Computed values

crystal	space group	system	method	lattice parameter a [Å]	c-axis lattice parameter [Å]	crystallographic density Dx [g/cm³]	average distance from each atom to its closest neighbor [Å]	minimum first-shell coordination distance d_min of O [Å]	longest O–X distance (X = first-shell neighbor) [Å]
tetragonal ordered Ba0.5Ca0.5ZrO3	P4/mmm, No. 123	external pressure of 4 GPa	DFT-PBE	4.142	8.278	5.331	2.226	2.023	2.116